Calculated properties

formula  system  method  remark  preferred charge state in the p-type limit (Fermi level at the In₀.₅Ga₀.₅As VBM) [e]  lowest-energy charge state with the Fermi level at the In₀.₅Ga₀.₅As CBM [e]
Ga dangling bond (backed by three As) with Si in place of the Ga near the interface of Al2O3 on In0.5Ga0.5As(110)  0.8 Å into the In₀.₅Ga₀.₅As from interface 2, lower (110) face of In₀.₅Ga₀.₅As against Al₂O₃  HISS  one site in one model; shallow levels aren't counted  2  0.00